Simulation summary

compound, space group, system, functional, energy given off on taking up solid CdP2 [eV per formula unit of CdP₂], CdP₂ mass uptake (step 1) [%], energy given off on taking up solid CuP2 [eV per formula unit of CuP₂], CuP₂ mass uptake (step 1) [%]
Ag2SiP2, I-42d, "species: CdP2 CuP2, start: crystal", DFT-r2SCAN, 0.12, 57, 0.21, 20.5